hexagonal BaCO₃ (space group P6₃mc, #186) was studied in r2SCAN meta-GGA, where its high-frequency dielectric constant ε_∞ equals 2.73, its wavenumber of the lowest optical phonon at the Γ point equals 88 cm^-1, its highest zone-centre vibrational frequency including the LO shift equals 1542 cm^-1 and its average frequency ω_avg of the polar lattice vibrations equals 166 cm^-1. Within r2SCAN meta-GGA, NbO2F (space group Cc) is found to have a high-frequency dielectric constant ε_∞ of 4.59. tetragonal Na₄Ba₅W₇O₂₈ (space group P4̄, #81) was studied in r2SCAN meta-GGA, where its high-frequency dielectric constant ε_∞ equals 3.07, its wavenumber of the lowest optical phonon at the Γ point equals -33 cm^-1 and its highest zone-centre vibrational frequency including the LO shift equals 939 cm^-1. Within r2SCAN meta-GGA, LiCaBr3 (space group Imm2) is found to have a high-frequency dielectric constant ε_∞ of 3.01, a wavenumber of the lowest optical phonon at the Γ point of 54 cm^-1, a highest zone-centre vibrational frequency including the LO shift of 281 cm^-1 and an average frequency ω_avg of the polar lattice vibrations of 78 cm^-1. Within r2SCAN meta-GGA, orthorhombic FrTaB₂O₆ (space group Pmn2₁, #31) is found to have a high-frequency dielectric constant ε_∞ of 3.30, a wavenumber of the lowest optical phonon at the Γ point of 26 cm^-1, a highest zone-centre vibrational frequency including the LO shift of 1525 cm^-1, an average frequency ω_avg of the polar lattice vibrations of 137 cm^-1 and an ionic contribution to the static dielectric constant of 10.3. Within r2SCAN meta-GGA, orthorhombic TlF (space group Pmmn, #59) is found to have a high-frequency dielectric constant ε_∞ of 4.32. CaMg2SbN (space group P4/mmm) was studied in r2SCAN meta-GGA, where its high-frequency dielectric constant ε_∞ equals 12.58, its minimum optical vibrational frequency equals 70 cm^-1 and its highest zone-centre vibrational frequency including the LO shift equals 487 cm^-1. Within HSE06 hybrid DFT, rhombohedral NaIn(CO₃)₂ (space group R3̄, #148) is found to have a high-frequency dielectric constant ε_∞ of 2.64, a wavenumber of the lowest optical phonon at the Γ point of 147 cm^-1 and a highest zone-centre vibrational frequency including the LO shift of 1619 cm^-1. lambda-LaBO₃ was studied in r2SCAN meta-GGA, where its high-frequency dielectric constant ε_∞ equals 3.60. orthorhombic LiMgVO₄ (space group Imma, #74) was studied in r2SCAN meta-GGA, where its high-frequency dielectric constant ε_∞ equals 3.58, its minimum optical vibrational frequency equals 170 cm^-1, its highest zone-centre vibrational frequency including the LO shift equals 943 cm^-1 and its frequency of Li vibrating in phase with its periodic images equals 359 cm^-1. tetragonal CaPb₂F₆ (space group I4/mmm, #139) was studied in r2SCAN meta-GGA, where its high-frequency dielectric constant ε_∞ equals 2.87, its minimum optical vibrational frequency equals 55 cm^-1 and its maximum vibrational wavenumber equals 398 cm^-1. hexagonal AgBr (space group P6₃/mmc, #194) was studied in r2SCAN meta-GGA, where its high-frequency dielectric constant ε_∞ equals 5.16, its minimum optical vibrational frequency equals 52 cm^-1, its highest zone-centre vibrational frequency including the LO shift equals 130 cm^-1 and its frequency of Ag vibrating in phase with its periodic images equals 64 cm^-1. Experiment gives AgBr (Fm-3m) an electronic permittivity of 4.68. Within r2SCAN meta-GGA, cubic LiTiNiIn (space group F4̄3m, #216) is found to have a high-frequency dielectric constant ε_∞ of 24.38, a wavenumber of the lowest optical phonon at the Γ point of 192 cm^-1 and a highest zone-centre vibrational frequency including the LO shift of 445 cm^-1. Within HSE06 hybrid DFT, orthorhombic LiAuSe (space group Cmcm, #63) is found to have a high-frequency dielectric constant ε_∞ of 5.54, a wavenumber of the lowest optical phonon at the Γ point of 22 cm^-1 and a highest zone-centre vibrational frequency including the LO shift of 412 cm^-1. Within r2SCAN meta-GGA, orthorhombic LiPbInSe₃ (space group Cmcm, #63) is found to have a high-frequency dielectric constant ε_∞ of 10.96. Within DFT (PBEsol), zircon ScVO₄ is found to have a high-frequency dielectric constant ε_∞ of 5.10, a wavenumber of the lowest optical phonon at the Γ point of 99 cm^-1, a highest zone-centre vibrational frequency including the LO shift of 957 cm^-1 and a width of the negative-permittivity region between 770 and 1250 cm⁻¹ of 140 cm^-1. Within r2SCAN meta-GGA, rhombohedral TeCl (space group R3̄m, #166) is found to have a high-frequency dielectric constant ε_∞ of 11.86. Within r2SCAN meta-GGA, monoclinic BaP₂O₆ (space group P2₁/c, #14) is found to have a high-frequency dielectric constant ε_∞ of 2.69. perite PbBiO₂Cl was studied in r2SCAN meta-GGA, where its high-frequency dielectric constant ε_∞ equals 5.21, its wavenumber of the lowest optical phonon at the Γ point equals 68 cm^-1, its highest zone-centre vibrational frequency including the LO shift equals 561 cm^-1 and its average frequency ω_avg of the polar lattice vibrations equals 100 cm^-1. rhombohedral BaHPO₃ (space group R3m, #160) was studied in r2SCAN meta-GGA, where its high-frequency dielectric constant ε_∞ equals 2.87. cubic ReTeS (space group F4̄3m, #216) was studied in r2SCAN meta-GGA, where its high-frequency dielectric constant ε_∞ equals 15.48. Within r2SCAN meta-GGA, β-K₂CrO₄ is found to have a high-frequency dielectric constant ε_∞ of 2.75. tetragonal KNa₂AgBr₄ (space group I4̄m2, #119) was studied in r2SCAN meta-GGA, where its high-frequency dielectric constant ε_∞ equals 3.18. Li5Nd9Ti16O48 (space group Pm) was studied in r2SCAN meta-GGA, where its high-frequency dielectric constant ε_∞ equals 5.34, its wavenumber of the lowest optical phonon at the Γ point equals 72 cm^-1, its highest zone-centre vibrational frequency including the LO shift equals 883 cm^-1 and its average frequency ω_avg of the polar lattice vibrations equals 169 cm^-1. Pb2O(SeO4) (space group C2/m) was studied in HSE06 hybrid DFT, where its high-frequency dielectric constant ε_∞ equals 3.77, its wavenumber of the lowest optical phonon at the Γ point equals 19 cm^-1 and its highest zone-centre vibrational frequency including the LO shift equals 927 cm^-1. orthorhombic Pr₂O₂Se (space group Amm2, #38) was studied in r2SCAN meta-GGA, where its high-frequency dielectric constant ε_∞ equals 5.10, its wavenumber of the lowest optical phonon at the Γ point equals 64 cm^-1, its highest zone-centre vibrational frequency including the LO shift equals 533 cm^-1 and its average frequency ω_avg of the polar lattice vibrations equals 101 cm^-1. rhombohedral KLaBi₂O₆ (space group R3, #146) was studied in r2SCAN meta-GGA, where its high-frequency dielectric constant ε_∞ equals 7.31, its wavenumber of the lowest optical phonon at the Γ point equals 109 cm^-1, its highest zone-centre vibrational frequency including the LO shift equals 542 cm^-1 and its average frequency ω_avg of the polar lattice vibrations equals 173 cm^-1. Within r2SCAN meta-GGA, Rb2PtSe2 (space group Immm) is found to have a high-frequency dielectric constant ε_∞ of 5.42. LaBr3(ClO2)2 (space group P2/m) was studied in r2SCAN meta-GGA, where its high-frequency dielectric constant ε_∞ equals 4.55. Within r2SCAN meta-GGA, rhombohedral KOCN (space group R3m, #160) is found to have a high-frequency dielectric constant ε_∞ of 2.01, a wavenumber of the lowest optical phonon at the Γ point of 120 cm^-1, a highest zone-centre vibrational frequency including the LO shift of 2302 cm^-1 and an average frequency ω_avg of the polar lattice vibrations of 165 cm^-1. Within r2SCAN meta-GGA, orthorhombic KAuS (space group Cmcm, #63) is found to have a high-frequency dielectric constant ε_∞ of 4.34, a minimum optical vibrational frequency of 44 cm^-1, a highest zone-centre vibrational frequency including the LO shift of 341 cm^-1 and a frequency of K vibrating in phase with its periodic images of 107 cm^-1. monoclinic KSbO₂ (space group C2/c, #15) was studied in r2SCAN meta-GGA, where its high-frequency dielectric constant ε_∞ equals 3.54, its wavenumber of the lowest optical phonon at the Γ point equals 67 cm^-1 and its highest zone-centre vibrational frequency including the LO shift equals 656 cm^-1.